DFT results

formula, symmetry, system, theory, remark, result
Sc2Ni2Si, No. 71, -, MS1, -, volume 15.4 Å³/atom
ZrNbGe2Sb2, P4mm, -1% biaxial strain in the (001) plane, HSE06 hybrid DFT, without LO-TO splitting, highest zone-center phonon 253 cm-1
Hf2Nb2CN3, No. 25, -, HSE06 hybrid DFT, doubtful: it includes the strain energy of another functional's geometry, formation energy -1.28 eV/atom
PdAu2InSb, No. 156, on the lattice of PdNi2InSb, HSE06 hybrid DFT, -, calculated band gap 0.00 eV
Li2SiN2, No. 139, -, DFT (PBEsol), -, elastic constant C44 -4.57 GPa
Si5CGe4, No. 119, at 3 GPa, DFT (PBEsol), -, lowest optical phonon at the zone centre (negative if imaginary) 67.43 cm⁻¹
Cu2TeF6, No. 162, -, TASK, -, electron effective mass 0.62 m_e
NaLuRuH6, F-43m, +4.5% shear strain between [110] and [001], SevenNet-l3i5+D3(BJ) (machine-learned potential), -, energy relative to the unstrained cell 1.511 meV/atom; shear stress 1.219 GPa